GeSc2SeTe3, 2D sheet by DFT (PBE) (remark: doubtful) → WF 5.7 eV
triclinic Ba4S5Se3 [P1] by DFT-LDA → formation energy from the elements -1.5 eV/atom
trigonal beryllium chloride BeCl2 [P-3m1] by rev-vdW-DF2 → formation energy from the elements -1.4 eV/atom [measured: BeCl2 (phase not stated): formation enthalpy = -468.6 kJ/mol (298 K)]
rhombohedral AsSb3Se3 [R3m], +1.2% uniaxial strain along [1-100] by PBE+D3(BJ) (remark: doubtful) → CBM effective mass 0.94 m0
tetragonal strontium hafnium tin oxide Sr2HfSnO6 [P4/mmm] by r2SCAN meta-GGA → crystallographic density Dx 6.916 g/cm³, mean nearest-neighbour distance 2.205 Å, cell parameter a 4.095 Å, unit-cell edge length c 8.140 Å, mean distance d_avg of the 6 nearest atoms from the Sn site 2.040 Å
orthorhombic intermetallic Au2CuInSn4 [Pmn21], at 1 GPa by DFT (PBEsol) → D(E) averaged from about 0.4 eV below to about 0.4 eV above EF 0.389 states/eV per atom
CuGaSSe [Cc], +2.4% biaxial strain in the (100) plane by DFT (PBE) → mean atomic volume 22 Å³/atom
monoclinic indium aluminum antimonide In3AlSb4 [Cm], +3% biaxial strain in the (010) plane by r2SCAN meta-GGA → distance from antimony to the furthest atom in its first coordination sphere 2.922 Å, relative change in the (010) interplanar spacing -1.702 %